When gaseous SeH(OiPr) (name: hydrido(isopropoxo)selenium) is calculated with ωB97M-V//ωB97X-D3(BJ) (remark: not checked against measurements; the ion is at best metastable), the adiabatic IP is 8.40 eV. When P replacing B in c-boron nitride (neutral, 1e20 defects/cm³) is calculated with HSE06 (partly with r²SCAN force constants) + T-matrix and Boltzmann transport (remark: the same calculation in r2SCAN missed its lab check; from a small supercell, whose images affect the defect strongly), the ⟨τ_ph-def⁻¹⟩ at 3 THz is 0.25 ns⁻¹, the ⟨τ_ph-def⁻¹⟩ at 4 THz is 0.87 ns⁻¹, the ⟨τ_ph-def⁻¹⟩ at 6 THz is 6.6 ns⁻¹, the ⟨τ_ph-def⁻¹⟩ at 8 THz is 50 ns⁻¹, the ⟨τ_ph-def⁻¹⟩ at 12 THz is 160 ns⁻¹ and the ⟨τ_ph-def⁻¹⟩ at 16 THz is 150 ns⁻¹. We ran LAK on r²SCAN geometries on an In atom (bonded to 6 O; to 5 O without the defect; 3.87 Å from the defect) at interstitial H (charge -1; as H on metal; nearest metals In at 1.9 Å, In at 2.0 Å, Zn at 3.1 Å, Zn at 3.2 Å and In at 3.3 Å) in amorphous In-Ga-Zn oxide (In:Ga:Zn = 2:1:2) (remark: such values missed their lab check, which had only other elements; a learned potential made the glass; the structure isn't a minimum in HSE06; usually not the lowest form at this charge) and found that its QCC C_Q for In-115 is -207 MHz. When the reaction Al(hfac)* → Al* + hfac* on Ru(0001) (hfac: hexafluoroacetylacetonate) is calculated with rev-vdW-DF2, the Al-O bond length in the transition state (breaking bond) is 2.76 Å, the rigid-slab imaginary frequency at the first-order saddle point, given as a positive number is 72 cm⁻¹, the Bader charge on the adsorbate in the transition state (net) is -0.42 e and the ΔZPE‡ (forward) is -0.04 eV.